Calculated properties

Crystal	Symmetry	System	Functional	Remark	Result
an extra Rb atom in hydrogenated amorphous silicon nitride (SiN:H) with 20% H	-	charge +1, Fermi level at mid-gap, mean over cells' lowest sites	DD-PBE0 on r²SCAN geometries	not checked against measurements; the glass is a bond-switching model; the guest binds to a flaw of the glass in some cells	solution energy (against a free Rb atom) -1.63 eV
Al1 Ni3	Pm-3m	carbon trapped by the nickel vacancy, C with 5 Ni neighbors, incl. vacancy formation, μ_C from diamond, μ_Ni from pure Ni	RPBE on rescaled r²SCAN geometries	not checked against measurements; run without spin, though r2SCAN would give the crystal moments	solution energy (without zero-point energy) 1.05 eV
amorphous Si4O5N2	-	one CO2 molecule, at one cell's lowest site, centred 2.72 Å from the nearest atom of the undisturbed glass, closest contact C to O 2.74 Å	r²SCAN+rVV10	not checked against measurements; a learned potential made the glass; for the intact gas, which may also react with the glass	solution energy (from the free gas, negative if bound) -0.52 eV; zero-point correction to the solution energy 0.03 eV
extra K atom in OSG (SiCOH) in which one quarter of the bridges are CH2	-	charge +1, Fermi level at the gap centre, ⟨lowest-energy site⟩ averaged over the simulation cells	HSE06 on r²SCAN geometries	not checked against measurements; the glass is a bond-switching model	solution energy (against a free K atom) -2.40 eV
Mo atom inserted into amorphous SiBCN containing 8% H	-	charge state 0, averaged over the lowest-energy site in each cell	HSE06 on r²SCAN geometries	not checked against measurements; the glass is a bond-switching model; the guest binds to a flaw of the glass in some cells; the glass settled further in some cells	solution energy (against a free Mo atom) -4.73 eV
MoSi2	I4/mmm	interstitial Ni	optB86b-vdW on r²SCAN geometries	not checked against measurements; may not be converged with the cell's size	solution energy (against bulk Ni) 1.56 eV
interstitial Mg in amorphous AlN	-	charge +2, Fermi level at the gap centre, ⟨lowest-energy site⟩ averaged over the simulation cells	PBEsol on r²SCAN geometries	not checked against measurements; a learned potential made the glass; the glass settled further in some cells	solution energy (against bulk Mg) -0.21 eV; solution energy (against a free Mg atom) -1.92 eV
Si2 Ti1	Cmcm	oxygen trapped by the titanium vacancy, O coordinated by 3 Si, vacancy formation energy included, O from H2O releasing H2, removed Ti referenced to elemental Ti	r²SCAN+rVV10 on rescaled r²SCAN geometries	not checked against measurements	solution energy (without zero-point energy) 3.68 eV; solution energy (with zero-point energy from r2SCAN) 3.46 eV
interstitial Mo in amorphous Ta2O5	-	charge +2, Fermi level at the gap centre, ⟨lowest-energy site⟩ averaged over the simulation cells	r²SCAN+rVV10 on r²SCAN geometries	not checked against measurements; a learned potential made the glass	solution energy (against bulk Mo) -0.17 eV; solution energy (against a free Mo atom) -6.15 eV
interstitial Ir in amorphous Ni50Ta50	-	relaxed from the largest voids, site-averaged	r²SCAN	not checked against measurements; a learned potential made the glass	solution energy (against bulk Ir) -0.54 eV; solution energy at the easiest hop's saddle (against bulk Ir) 1.15 eV
N1 Ta2	P-31m	chlorine trapped by the nitrogen vacancy, energetically preferred N site, Cl adjacent to 6 Ta, includes forming the vacancy, Cl2 gas as the chlorine source, removed atom going to pure nitrogen	r²SCAN	not checked against measurements	solution energy (without zero-point energy) 6.19 eV; solution energy (with zero-point energy) 6.24 eV
Al3 Sc1	Pm-3m	substitutional hafnium on the scandium site (Hf(Sc))	r²SCAN	not checked against measurements	solution energy (against bulk Hf and bulk Sc) 0.20 eV